Computed values

AuPd5 [Cmmm, orthorhombic]; DFT (PBEsol); near-Fermi-level density of states (DOS, window half-width ≈ 0.2 eV): 1.789 states/eV per atom
CoLiSiZr [P-43m, cubic]; HSE03; highest spin moment of any atom: 1.588 Bohr magnetons